reaction Rh(acac)(cod)* → Rh(cyclo[CH2CH2CHCHCH2CHCHCH])(acac)* + H* on Rh(111) precovered with 5.1 O per nm², 1.57 nm² cell, acac: acetylacetonate, cod: 1,5-cyclooctadiene
functional: rev-vdW-DF2
C–H distance in the transition state, breaking bond: 1.59 Å
rigid-slab imaginary frequency at the first-order saddle point, given as a positive number: 791 cm-1
total net Bader charge of the adsorbed species in the TS geometry: -0.18 e
zero-point energy correction to the forward activation energy: -0.20 eV

CCHCHCHCC* → CCCHCHCC* + H* on Ir(100)
functional: rev-vdW-DF2
C–H distance in the transition state, breaking bond: 1.41 Å
rigid-slab imaginary frequency at the first-order saddle point, given as a positive number: 673 cm-1
total net Bader charge of the adsorbed species in the TS geometry: -0.95 e
zero-point energy correction to the forward activation energy: -0.12 eV